bare GaAs(110) surface, Cl atom (bonded to As of the surface) of reacted ClF3 (split into Cl (on As), F (on As) and 2 × F (on Ga)), at a coverage of 0.74/nm² / r2SCAN+rVV10 (remark: other products may be lower) / Cl(adsorbate)-As(surface) bond distance: 2.22 Å / vertical distance above the highest heavy atom of the adsorbate-free surface: 2.0 Å